TaP (P-6m2) / N12-SX / cell volume per atom: 15.7 Å^3/atom
PbAl2HfO6 (Amm2) / GGA-PBEsol / cell volume per atom: 11.1 Å^3/atom
SrCo2O3 (Cmmm) / r²SCAN / cell volume per atom: 13.0 Å^3/atom
MgHg5S3Te3 (P3m1) / r²SCAN / cell volume per atom: 30.4 Å^3/atom
Cd4SSe2Te (I-42m) / LDA / cell volume per atom: 27.8 Å^3/atom
MgErIr4 (F-43m) / HSE06 / cell volume per atom: 16.9 Å^3/atom
MgCd3Se4 (C2/m), uniaxially strained by +3% along [100] / r²SCAN / cell volume per atom: 22.7 Å^3/atom
Cs2Rb2HgSb2 (R-3m) / PET-MAD-S 1.6 (machine-learned potential) / cell volume per atom: 52.6 Å^3/atom
Ba2MgS2Br2 (I4/mmm) / MS-PBEl / cell volume per atom: 30.3 Å^3/atom
Nb4ZrC4 (I4/m) / r²SCAN / cell volume per atom: 12.8 Å^3/atom
CrPt6Ga (P4/mmm) / r²SCAN / cell volume per atom: 14.9 Å^3/atom
HfTa2TiO8 (P2/m), at 7.5 gigapascals / PET-OMat-S (machine-learned potential) / cell volume per atom: 11.6 Å^3/atom
Sn3Cd3Se5Te (P4mm) / PET-OMAD-S (machine-learned potential) / cell volume per atom: 25.1 Å^3/atom
CdMnTe2 (Cm), -2% (001) biaxial strain / r²SCAN / cell volume per atom: 32.7 Å^3/atom
MoCu (Pm-3m) / PET-OMAD-S (machine-learned potential) / cell volume per atom: 13.4 Å^3/atom
CdCu6In (P-6m2) / PET-OMat-S (machine-learned potential) / cell volume per atom: 14.1 Å^3/atom
TaCo2Al3 (P4/mmm) / SCAN / cell volume per atom: 12.8 Å^3/atom
Ca2TiSe4 (Cmmm) / SevenNet-l3i5 (machine-learned potential) / cell volume per atom: 27.9 Å^3/atom
Ag2In4BiSbTe4 (C222) / BEEF-vdW / cell volume per atom: 37.3 Å^3/atom
TiAu4 (I4/m), uniaxially strained by -1.5% along [110] / SevenNet-0 (machine-learned potential) / cell volume per atom: 17.5 Å^3/atom
PuGa (I4/mmm), +2.25% uniaxial strain along [110] / LDA (remark: doubtful: it relaxed to a cell whose proportions differ from the given one's by over 8%) / cell volume per atom: 18.9 Å^3/atom
COTe (R3m), uniaxially strained by +2% along [11-20] / PET-OMat-S+D3(BJ) (machine-learned potential) / cell volume per atom: 26.4 Å^3/atom
CaMoSe4 (I41/a) / GGA-PBEsol / cell volume per atom: 26.6 Å^3/atom
Lu4FeZn3 (P4/mmm) / GGA-PBEsol / cell volume per atom: 19.2 Å^3/atom
RhPd3 (Pmmm) / GGA-PBEsol / cell volume per atom: 14.3 Å^3/atom
YHfPt2 (P4/mmm) / SOGGA / cell volume per atom: 19.1 Å^3/atom
V4GaC2As (P-6m2) / r²SCAN / cell volume per atom: 11.8 Å^3/atom
Ir3Se2Te4 (C2/m) / r²SCAN / cell volume per atom: 22.6 Å^3/atom
PtSc2SnO6 (R3) / HSE06 / cell volume per atom: 12.2 Å^3/atom
Zr8Pt (I4/mmm) / GGA-PBEsol / cell volume per atom: 20.9 Å^3/atom
ZnZrO3 (Pnma) / rigid-ion Morse (force field) / cell volume per atom: 11.5 Å^3/atom
YMg2La (Fm-3m) / r²SCAN / cell volume per atom: 29.5 Å^3/atom